Computed values

| compound | theory | remark | E_ads (vs. isolated atom, negative = bound) [eV] |
|---|---|---|---|
| isolated Ti adatom on Cu(100) under 3% biaxial compressive strain | RPBE | the same calculation in r2SCAN+rVV10 missed its lab check on metal adatoms | -3.101 |
| isolated Ni adatom on Ta(110) under 1.5% biaxial compressive strain | PBEsol | the same calculation in r2SCAN+rVV10 missed its lab check on metal adatoms | -5.578 |
| isolated Ir adatom on single-layer WSe2 | PBEsol | the same calculation in r2SCAN+rVV10 missed its lab check on metal adatoms | -3.452 |
| isolated Ru adatom on monolayer WS2 under 3% biaxial tensile strain | HSE06+D3(BJ)//r2SCAN+rVV10 | the same calculation in r2SCAN+rVV10 missed its lab check on metal adatoms | -2.590 |
| single W adatom on the Al(111) surface whose outermost layer is one-quarter Zr | PBEsol | the same calculation in r2SCAN+rVV10 missed its lab check on metal adatoms; the adatom is metastable, as it's lower once it enters or rearranges the surface; functionals disagree on its spin; the added element's arrangement is assumed | -4.365 |
| lone Co adatom on two epitaxial Pt monolayers strained to the in-plane lattice of the underlying Ir(111) | RPBE | the same calculation in r2SCAN+rVV10 missed its lab check on metal adatoms; the added element's arrangement is assumed | -3.190 |